Simulation summary

tetragonal intermetallic Hf5TaAg2 (space group P-4m2), +1.2% uniaxial deformation along [001] by HSE -> calculated band gap 0.00 eV
NpGa3 (space group P4/mmm), +2.25% uniaxial strain along [110] by GGA-PBEsol (remark: not the ground state) -> mean transverse strain -0.537 %
trigonal rubidium cadmium bismuth bromide RbCdBiBr6 (space group P312) by WC (remark: doubtful: it relaxed to a cell whose proportions differ from the given one's by over 8%) -> mean electron mass 0.80 electron masses
tetragonal niobium cobalt germanide NbCo4Ge3 (space group I4/mmm) by PET-OMat-S (machine-learned potential) -> shear modulus (Hill average) 39.25 GPa, Young's modulus (Hill average) 109.6 GPa, elastic constant C11 231.2 GPa, elastic constant C12 135.0 GPa, elastic constant C13 153.9 GPa, elastic constant C33 243.2 GPa